First-principles data

| Formula | Space group | Case | Theory | Remark | E_vac − EF [eV] |
|---|---|---|---|---|---|
| ordered CoGe0.5Si0.5 (100) | P2_1 | 4.5 Å thick layer | PBEsol | - | 4.6 |
| Ag2NiSn (100) | Pmn2_1 | 4.6 Å thick layer | vdW-DF-C09 | - | 4.4 |
| TaRu3 (111) | Pm-3m | 6.7 Å thick layer | PBEsol | - | 4.9 |
| TiNbO4 (100) | I-4m2 | 7.8 Å thick layer | HSEsol | doubtful: this k-mesh is coarse for a metal | 4.0 |